Task: estimate the r2SCAN with semicore states result for an O atom (bonded to 2 In and 2 Zn at 2.03 to 2.14 Å) in melt-quenched amorphous InGaZnO4 (quench rate 3 K/ps) (sample 1, generated by quenching, no defect introduced) (remark: such values missed their lab check; a learned potential made the glass; the sign means little, as η is near 1).
Answer: quadrupole coupling C_Q of ¹⁷O 1.44 MHz